{"compound": "a-InGaZnO4 (low density, 4.75 g/cc)", "system": "Ga atom (bonded to 4 O at 1.80 to 1.89 Å), quenched structure 1, no defects", "method": "r2SCAN with semicore states", "remark": "such values missed their lab check; a learned potential made the glass", "C_Q(⁷¹Ga) [MHz]": 16.9}
{"compound": "a-In–Ga–Zn–O with cation ratio In:Ga:Zn = 4:2:3", "system": "Ga atom (bonded to 5 O; 3.21 Å from the defect) at an O vacancy holding one H (charge -1; as H on metal; the missing O was bonded to 2 In and 1 Ga; nearest metals Ga at 1.7 Å, In at 2.1 Å, Zn at 2.7 Å, In at 3.4 Å and Zn at 3.5 Å)", "method": "HSE06 on r2SCAN geometries", "remark": "such values missed their lab check; a learned potential made the glass; it may ionize in a larger cell; metals trap two of the electrons, and in HSE06 such forms are almost never as stable as charge +1; includes a lasting rearrangement of the glass", "C_Q(⁷¹Ga) [MHz]": 8.3}
{"compound": "amorphous gallium-zinc oxide (1:1 Ga:Zn)", "system": "Ga atom (bonded to 4 O; 3.68 Å from the defect) at an O vacancy (charge +2; the missing O was bonded to 1 Ga and 2 Zn; nearest metals Ga at 1.8 Å, Zn at 2.1 Å, Zn at 2.2 Å, Ga at 3.2 Å and Zn at 3.5 Å)", "method": "LAK on r2SCAN geometries", "remark": "such values missed their lab check; a learned potential made the glass", "C_Q(⁷¹Ga) [MHz]": -20.9}
{"compound": "a-In–Ga–Zn–O with cation ratio In:Ga:Zn = 1:3:2", "system": "Ga atom (bonded to 5 O at 1.87 to 2.00 Å) (the lower in coupling of 2 such), quenched structure 7, no defects", "method": "r2SCAN", "remark": "such values missed their lab check; a learned potential made the glass", "C_Q(⁷¹Ga) [MHz]": -20.4, "asymmetry parameter η of the electric field gradient tensor": 0.70}
{"compound": "amorphous In-Ga-Zn oxide (In:Ga:Zn = 3:1:2)", "system": "Ga atom (bonded to 5 O; to 4 O without the defect; 3.71 Å from the defect) at interstitial H (charge -1; as H on metal; nearest metals In at 1.7 Å, Ga at 1.9 Å, Zn at 2.9 Å, Ga at 3.0 Å and Ga at 3.2 Å)", "method": "HSE06 on r2SCAN geometries", "remark": "such values missed their lab check; a learned potential made the glass; usually not the lowest form at this charge", "C_Q(⁷¹Ga) [MHz]": -17.1}
{"compound": "amorphous indium-gallium oxide (3:1 In:Ga)", "system": "Ga atom (bonded to 4 O; to 5 O without the defect; 2.40 Å from the defect) at an O vacancy (charge 0; the missing O was bonded to 1 In and 2 Ga; nearest metals Ga at 1.5 Å, In at 1.9 Å, Ga at 2.4 Å, Ga at 2.7 Å and Ga at 3.5 Å)", "method": "r2SCAN", "remark": "such values missed their lab check; a learned potential made the glass; the sign means little, as η is near 1", "C_Q(⁷¹Ga) [MHz]": -20.3, "asymmetry parameter η of the electric field gradient tensor": 0.92}
{"compound": "a-In–Ga–Zn–O with cation ratio In:Ga:Zn = 1:4:1", "system": "Ga atom (bonded to 5 O at 1.88 to 2.06 Å), quenched structure 1, no defects", "method": "r2SCAN with semicore states", "remark": "such values missed their lab check; a learned potential made the glass", "C_Q(⁷¹Ga) [MHz]": 29.3}
{"compound": "a-In–Ga–Zn–O with cation ratio In:Ga:Zn = 1:1:2", "system": "Ga atom (bonded to 4 O at 1.80 to 1.89 Å), quenched structure 5, no defects", "method": "LAK on r2SCAN geometries", "remark": "such values missed their lab check; a learned potential made the glass; the sign means little, as η is near 1", "C_Q(⁷¹Ga) [MHz]": -14.9}
{"compound": "non-crystalline Ga2O3", "system": "Ga atom (bonded to 6 O; 3.57 Å from the defect) at interstitial H (charge -1; as H on metal; nearest metals Ga at 1.6 Å, Ga at 2.0 Å, Ga at 2.7 Å, Ga at 2.8 Å and Ga at 3.2 Å)", "method": "LAK on r2SCAN geometries", "remark": "such values missed their lab check; a learned potential made the glass; usually not the lowest form at this charge", "C_Q(⁷¹Ga) [MHz]": -13.7}
{"compound": "a-In–Ga–Zn–O with cation ratio In:Ga:Zn = 2:3:1", "system": "Ga atom (bonded to 4 O; 3.86 Å from the defect) at an O vacancy holding one H (charge -1; as H on metal; the missing O was bonded to 1 In and 2 Ga; nearest metals Ga at 1.8 Å, Ga at 1.8 Å, In at 2.1 Å, Ga at 3.6 Å and Ga at 3.6 Å)", "method": "HSE06 on r2SCAN geometries", "remark": "such values missed their lab check; a learned potential made the glass; it may ionize in a larger cell; metals trap two of the electrons, and in HSE06 such forms are almost never as stable as charge +1", "C_Q(⁷¹Ga) [MHz]": -27.4}
{"compound": "a-In–Ga–Zn–O with cation ratio In:Ga:Zn = 2:2:1", "system": "Ga atom (bonded to 4 O at 1.83 to 1.91 Å), quenched structure 3, no defects", "method": "LAK on r2SCAN geometries", "remark": "such values missed their lab check; a learned potential made the glass", "C_Q(⁷¹Ga) [MHz]": -14.7}
{"compound": "amorphous indium-gallium oxide (1:2 In:Ga)", "system": "Ga atom (bonded to 6 O at 1.86 to 2.24 Å), quenched structure 1, no defects", "method": "HSE06 on r2SCAN geometries", "remark": "such values missed their lab check; a learned potential made the glass", "C_Q(⁷¹Ga) [MHz]": -27.6}